First-principles data

Task: estimate the hybrid DFT (HSE06) result for Pd3Zn in Pm-3m (+0.75% biaxial strain parallel to (001)) (remark: without LO-TO splitting).
Answer: ω_max(Γ) 221 cm-1

Task: estimate the DFT (r2SCAN) result for TlBiTe2 in R3m (remark: without LO-TO splitting).
Answer: ω_max(Γ) 118 cm-1

Q: What does DFT (r2SCAN) give for ordered In0.5Al0.5P0.5As0.5 in P3m1 (shear strain of +1.5% between the [1-100] and [0001] directions) (remark: without LO-TO splitting)?
A: The ω_max(Γ) is 431 cm-1.

Q: What does DFT (PBEsol) give for ordered Mg0.2Zn0.8Se0.2Te0.8 in Imm2 (+1.2% strain applied along the [001] axis) (remark: without LO-TO splitting)?
A: The ω_max(Γ) is 301 cm-1.

Task: estimate the HISS result for LiRh in P-6m2 (remark: without LO-TO splitting).
Answer: ω_max(Γ) 422 cm-1

Task: estimate the DFT (r2SCAN) result for WTaSi2C4 in P3m1 (remark: without LO-TO splitting).
Answer: ω_max(Γ) 832 cm-1

Task: estimate the PET-OMat-S (machine-learned potential) result for W5Cr in P4/mmm (on the lattice of V5Cr) (remark: without LO-TO splitting).
Answer: ω_max(Γ) 369 cm-1

Q: What does r²SCAN+D3(BJ) give for Hf2PtS5Se in P3m1 (remark: without LO-TO splitting)?
A: The ω_max(Γ) is 337 cm-1.

Q: What does DFT (r2SCAN) give for PbHg7SSe7 in P3m1 (remark: without LO-TO splitting)?
A: The ω_max(Γ) is 235 cm-1.

Q: What does DFT (r2SCAN) give for SrRhCoP2 in I-4m2 (remark: without LO-TO splitting)?
A: The ω_max(Γ) is 376 cm-1.

Task: estimate the rVV10 result for BiTlSe3 in R3m (on the lattice of BiInSe3) (remark: without LO-TO splitting).
Answer: ω_max(Γ) 165 cm-1

Q: What does PET-MAD-S 1.6 (machine-learned potential) give for AgZn2InO4 in I-42m (-1% strain applied along the [110] axis) (remark: without LO-TO splitting)?
A: The ω_max(Γ) is 581 cm-1.